First-principles data

V<sub>3</sub>N in P6<sub>3</sub>22, #182 | r²SCAN (remark: without LO-TO splitting) | maximum zone-center phonon frequency (no LO-TO splitting): 682 cm⁻¹